First-principles data

formula & case & theory & alloy formation energy referenced to the corresponding Mo₂S₃Te and Mo₂Se₃Te sheets [meV atom⁻¹] \\
\hline
Mo₄SeS₅Te₂ & nanosheet & PET-OMAD-S (machine-learned potential) & 2.609 \\